Simulation summary

Within r²SCAN, with a core hole, Ag2 O4 W1 (P-1) (element: W) is found to have a mean W 4f7/2 binding energy with a core hole of 33.43 eV and a range of the W 4f7/2 binding energies over the sites of 0.12 eV.